Calculated properties

wolframite-type MgMoO4 in P2/c, Cd substituting for Mo, 1 in 4
functional: TASK
cell spin magnetic moment: 4.003 μB
highest spin magnetic moment among all atomic sites: 0.824 μB

AlGa<sub>5</sub>N<sub>6</sub> in Pmm2, neutral N vacancy defect (site 4 of 4), 48-atom host supercell
functional: DFT (PBEsol)
remark: doubtful: the moment doesn't fit the electron count, so bands are partly filled on this k-mesh
cell spin magnetic moment: 0.769 μB
highest spin magnetic moment among all atomic sites: 0.037 μB

Mg2ZnWO6 in R3, Au substituting for Mg (site 2 of 2), 1 in 8
functional: AM05+U
cell spin magnetic moment: 0.999 μB
highest spin magnetic moment among all atomic sites: 0.469 μB

HgK<sub>2</sub>SeTe in P2<sub>1</sub>/m, Sb at the Se position, 1/6 substitution
functional: r2SCAN meta-GGA
cell spin magnetic moment: 1 μB
highest spin magnetic moment among all atomic sites: 0.365 μB

In<sub>2</sub>S<sub>2</sub>Se, Sb at the Se position in a sheet, 25% Sb-doped
functional: PBEsol+D3
remark: doubtful
cell spin magnetic moment: 0.383 μB
highest spin magnetic moment among all atomic sites: 0.068 μB

stannite-type ZnCu<sub>2</sub>GeTe<sub>4</sub>, vanadium at the Zn position, 1/5 substitution
functional: DFT (PBEsol)
remark: doubtful: the moment doesn't fit the electron count, so bands are partly filled on this k-mesh
cell spin magnetic moment: 2.296 μB
highest spin magnetic moment among all atomic sites: 2.075 μB

Cd<sub>4</sub>MgSe<sub>2</sub>Te<sub>3</sub> in Cm, neutral Cd vacancy defect (next to 3 Se and 1 Te), 30-atom host supercell
functional: TASK
remark: doubtful: the moment doesn't fit the electron count, so bands are partly filled on this k-mesh
cell spin magnetic moment: 1.47 μB
highest spin magnetic moment among all atomic sites: 0.238 μB

AlFe<sub>2</sub>Mn in I4/mmm, Sn at the Al position, 1/8 substitution
functional: optPBE-vdW
remark: doubtful: the moment doesn't fit the electron count, so bands are partly filled on this k-mesh
cell spin magnetic moment: 0.577 μB
highest spin magnetic moment among all atomic sites: 2.300 μB

M'-type TaGdO<sub>4</sub>, Hf at the Ta position, 12.5% Hf-doped
functional: r2SCAN meta-GGA
cell spin magnetic moment: 55 μB
highest spin magnetic moment among all atomic sites: 6.748 μB

half-Heusler PtTiGe, Mo at the Ge position, 1/8 substitution
functional: r2SCAN meta-GGA
cell spin magnetic moment: 2 μB
highest spin magnetic moment among all atomic sites: 1.176 μB

wolframite-type NbInO<sub>4</sub>, Lu at the Nb position, 1/4 substitution
functional: AM05
cell spin magnetic moment: 2 μB
highest spin magnetic moment among all atomic sites: 0.442 μB

Pt<sub>14</sub>CoV in P4/mmm, neutral Pt vacancy defect (site 2 of 5), 32-atom host supercell
functional: r2SCAN meta-GGA
remark: doubtful
cell spin magnetic moment: 10.55 μB

RuLaBa<sub>2</sub>O<sub>6</sub> in R-3, S at the O position, 1/18 substitution
functional: DFT (PBEsol)
remark: not the ground state
cell spin magnetic moment: 8.999 μB
highest spin magnetic moment among all atomic sites: 1.657 μB

Mg2Cd4SeTe5 in P3m1, I substituting for Te (site 1 of 5), 1 in 15
functional: PBEsol+D3
remark: doubtful: the moment doesn't fit the electron count, so bands are partly filled on this k-mesh
cell spin magnetic moment: 0.543 μB
highest spin magnetic moment among all atomic sites: 0.060 μB

ZrAu<sub>3</sub>NaTe<sub>4</sub> in P-43m, neutral Zr on the Na site, 36-atom host supercell
functional: r2SCAN meta-GGA
remark: doubtful: the moment doesn't fit the electron count, so bands are partly filled on this k-mesh
cell spin magnetic moment: 1.274 μB
highest spin magnetic moment among all atomic sites: 0.774 μB

NiAg<sub>2</sub>Sr<sub>2</sub>O<sub>2</sub>Se<sub>2</sub> in I4/mmm, neutral native Sr interstitial, 36-atom host supercell
functional: HSE12s
remark: doubtful: the run may have ended in a false, metastable or unconverged electronic or spin state
cell spin magnetic moment: 2.08 μB
highest spin magnetic moment among all atomic sites: 1.619 μB

ZnHgTe<sub>2</sub> in P6<sub>3</sub>mc, Ga at the Zn position, 1/8 substitution
functional: DFT-LDA
remark: doubtful
cell spin magnetic moment: 0.000 μB
highest spin magnetic moment among all atomic sites: 0.000 μB

Na2BiInSe4 in P2/m, neutral Na vacancy (site 2 of 2), 32-atom cell
functional: Hartree-Fock
remark: doubtful
cell spin magnetic moment: 0.000 μB
highest spin magnetic moment among all atomic sites: 0.000 μB

Mo<sub>2</sub>TlO<sub>2</sub>Cl<sub>7</sub> in P-1, neutral native Mo interstitial, 24-atom host supercell
functional: r2SCAN meta-GGA
cell spin magnetic moment: 6 μB
highest spin magnetic moment among all atomic sites: 2.221 μB

Zn<sub>2</sub>HgMgTe<sub>4</sub> in P3m1, neutral Mg vacancy defect, 32-atom host supercell
functional: DFT (PBEsol)
remark: doubtful
cell spin magnetic moment: 0.385 μB
highest spin magnetic moment among all atomic sites: 0.061 μB

double perovskite La<sub>2</sub>MgGeO<sub>6</sub>, Nb at the La position, 1/8 substitution
functional: OFR2
cell spin magnetic moment: 2 μB
highest spin magnetic moment among all atomic sites: 1.448 μB

BeHgS2 in I-42d, Ag substituting for Be, 1 in 8
functional: DFT (PBEsol)
remark: doubtful
cell spin magnetic moment: 0.302 μB
highest spin magnetic moment among all atomic sites: 0.052 μB

2H-WTe<sub>2</sub>, Au at the W position, 1/8 substitution
functional: DFT (PBEsol)
remark: doubtful
cell spin magnetic moment: 0.000 μB
highest spin magnetic moment among all atomic sites: 0.000 μB

ZnCdMg<sub>2</sub>Se<sub>4</sub> in P3m1, neutral Cd vacancy defect, 32-atom host supercell
functional: DFT-LDA
remark: doubtful
cell spin magnetic moment: 0.236 μB
highest spin magnetic moment among all atomic sites: 0.115 μB

Sr<sub>6</sub>CSeCl<sub>6</sub> in P4/mmm, neutral C on the Cl site (site 1 of 3), 28-atom host supercell
functional: DFT (PBEsol)
cell spin magnetic moment: 3 μB
highest spin magnetic moment among all atomic sites: 0.434 μB

AgP<sub>2</sub>VS<sub>6</sub>, Zn at the P position in a sheet, 1/4 substitution
functional: r2SCAN meta-GGA
remark: not the ground state
cell spin magnetic moment: 2.998 μB
highest spin magnetic moment among all atomic sites: 1.668 μB

V<sub>2</sub>TiSe<sub>6</sub>, neutral Ti on the vanadium site in a sheet, 27-atom host supercell
functional: r2SCAN meta-GGA
remark: doubtful
cell spin magnetic moment: 6.645 μB

MgC<sub>2</sub> in P4<sub>2</sub>/mnm, Br at the Mg position, 1/16 substitution
functional: DFT (PBEsol)
cell spin magnetic moment: 0.998 μB
highest spin magnetic moment among all atomic sites: 0.348 μB

Ca<sub>3</sub>PBr<sub>3</sub> in Pm-3m, Cu at the Ca position, 8.33% Cu-doped
functional: PBEsol+D3(BJ)
remark: doubtful: the moment doesn't fit the electron count, so bands are partly filled on this k-mesh
cell spin magnetic moment: 0.820 μB
highest spin magnetic moment among all atomic sites: 0.267 μB

In5As3S3 in Pm, neutral In vacancy (next to 3 As and 1 S), 33-atom cell
functional: HSE06 hybrid DFT
remark: doubtful
cell spin magnetic moment: 0.500 μB
highest spin magnetic moment among all atomic sites: 0.169 μB

Li<sub>2</sub>KF<sub>3</sub> in I4/mmm, neutral Li vacancy defect, 54-atom host supercell
functional: r2SCAN meta-GGA
cell spin magnetic moment: 1 μB
highest spin magnetic moment among all atomic sites: 0.127 μB

TlHgRbCl<sub>6</sub> in P312, neutral Li interstitial defect, 27-atom host supercell
functional: DFT (PBEsol)
remark: doubtful: the moment doesn't fit the electron count, so bands are partly filled on this k-mesh
cell spin magnetic moment: 0.750 μB
highest spin magnetic moment among all atomic sites: 0.074 μB